Computed values

When Pb3ZrTi2O9 (space group P4/mmm) is calculated with DFT-PBE, the average volume per atom is 13.3 Å³ per atom.
When Mg2TiSiO6 (space group R3) is calculated with SevenNet-0 (machine-learned potential), the average volume per atom is 9.8 Å³ per atom.
We ran rev-vdW-DF2 on Sn2Ge2SeSTe2 (space group Pm) (under biaxial strain of +1.5% in the (001) plane) (remark: doubtful) and found that its average volume per atom is 27.9 Å³ per atom.
When CuAlAsBr (space group I2_12_12_1) (under biaxial strain of +0.8% in the (001) plane) is calculated with DFT-PBE, the average volume per atom is 26.0 Å³ per atom.